WC predicts that the (11-20) surface of LuLaO2 in R-3m (6.7 Å film) has a work function of 1.85 eV.

HSE gives a (10-10)-oriented surface of MgPd4Sn2Y in R-3m (film 5.3 angstroms in thickness) a work function of 3.84 eV.